{"formula": "TaN", "sg": "P-62m", "case": "zinc impurity atoms dissolved, rich limits from the elemental reference phases or the onset of spontaneous vacancy formation, neglecting secondary compound phases", "xc": "r²SCAN", "remark": "not checked against measurements; may not be converged with the cell's size; this route is in doubt", "equilibrium interstitial diffusion activation energy Q in the Ta-rich limit, measured from its lowest-energy site [eV]": 7.49, "equilibrium interstitial diffusion activation energy Q in the N-rich limit, measured from its lowest-energy site [eV]": 10.19}